Within DFT-r2SCAN, Na4K3CsSe4 (#215) is found to have a density of 2.655 g/cm³, a mean distance to the nearest neighbour of 3.178 Å, a lattice constant a of 7.439 Å, a mean distance from K to its 4 nearest neighbours of 3.179 Å and a mean distance from Cs to its 4 nearest neighbours of 3.354 Å.
CoBr2Cl (Cmcm) was studied in rev-vdW-DF2, where its density equals 4.417 g/cm³, its mean distance to the nearest neighbour equals 2.316 Å, its lattice constant a equals 10.87 Å, its lattice constant b equals 6.062 Å, its lattice constant c equals 5.800 Å and its mean distance from Cl to its 2 nearest neighbours equals 2.234 Å.
Al2GaScLu4O12 (#146) was studied in DFT-PBEsol, where its density equals 7.701 g/cm³, its mean distance to the nearest neighbour equals 1.999 Å, its lattice constant a equals 5.318 Å, its lattice constant c equals 28.01 Å, its mean distance from Ga to its 6 nearest neighbours equals 2.067 Å and its mean distance from Sc to its 6 nearest neighbours equals 2.134 Å.
Within DFT-PBEsol, InAlGa2O6 (#8) is found to have a density of 5.586 g/cm³, a mean distance to the nearest neighbour of 1.858 Å, a lattice constant a of 12.53 Å, a lattice constant b of 3.110 Å, a lattice constant c of 5.904 Å and a β of the conventional cell of 102.9 °.
Within DFT-PBEsol, Si3SnGe2 (#8) is found to have a density of 4.164 g/cm³, a mean distance to the nearest neighbour of 2.420 Å, a lattice constant a of 13.37 Å, a lattice constant b of 4.027 Å, a lattice constant c of 11.41 Å and a β of the conventional cell of 115.3 °.
Within DFT-PBEsol, NbTaScYO8 (#3) is found to have a density of 6.195 g/cm³, a mean distance to the nearest neighbour of 1.957 Å, a lattice constant a of 4.975 Å, a lattice constant b of 5.608 Å, a lattice constant c of 5.157 Å and a β of the conventional cell of 93.59 °.
CdMg5SSe2Te3 (#8) was studied in DFT-PBE, where its density equals 3.688 g/cm³, its mean distance to the nearest neighbour equals 2.621 Å, its lattice constant a equals 16.24 Å, its lattice constant b equals 4.423 Å, its lattice constant c equals 10.48 Å and its β of the conventional cell equals 105.3 °.
Within DFT-r2SCAN, CaSiGe (R3m) is found to have a density of 3.367 g/cm³, a mean distance to the nearest neighbour of 2.680 Å, a mean distance from Si to its 3 nearest neighbours of 2.475 Å and a mean distance from Ge to its 3 nearest neighbours of 2.475 Å.